## Mo3W2Ta in P4/mmm, tetragonal, neutral antisite W on the Ta sublattice, supercell of 24 atoms
SG4 results
density of states within about 0.4 eV of the Fermi level: 0.502 states/eV per atom

## Ag3ZrSc4 in P4/mmm, tetragonal, neutral Ag vacancy (14-fold site), supercell of 32 atoms
GGA-PBEsol results
density of states within about 0.4 eV of the Fermi level: 1.132 states/eV per atom

## InNi8Sc3 in R3m, rhombohedral, Mg-for-In substitution, 1/4 substitution
GGA-PBEsol results
density of states within about 0.4 eV of the Fermi level: 0.828 states/eV per atom

## Ti3Ta4SiC4 in P3m1
r²SCAN+SOC results
density of states within about 0.4 eV of the Fermi level: 0.454 states/eV per atom

## ordered Sn0.25Ge0.75 in R-3m, rhombohedral
r²SCAN+SOC results
density of states within about 0.4 eV of the Fermi level: 0.053 states/eV per atom

## ZnFe4Ti in F-43m, cubic, Ga-for-Zn substitution, 1/4 substitution
BEEF-vdW results
remark: doubtful
density of states within about 0.4 eV of the Fermi level: 0.762 states/eV per atom
spin polarisation near the Fermi level: -11.74 %
net spin moment of the cell: 24.94 μB
largest spin moment on one atom: 1.849 μB

## NbTiHf2Si8 in C222, orthorhombic, neutral antisite Nb on the Hf sublattice, supercell of 36 atoms
HSE06 hybrid DFT results
density of states within about 0.4 eV of the Fermi level: 0.195 states/eV per atom

## InCu3Sr2Ge4 in P-4m2, tetragonal, Ga-for-In substitution, 1/4 substitution
r²SCAN+SOC results
density of states within about 0.4 eV of the Fermi level: 0.308 states/eV per atom